Q: What does hybrid DFT (HSE06) give for an O vacancy with added 2 H near the interface of amorphous HfO2 on amorphous In2O3 (5.4 Å into the amorphous HfO2 from interface 1) (remark: one site in one model; one charge is only metastable; this method missed its lab check)?
A: The transition level above valence band of amorphous In2O3 (+2/+1) is 4.75 eV and the transition level above valence band of amorphous In2O3 (+2/0) is 3.07 eV.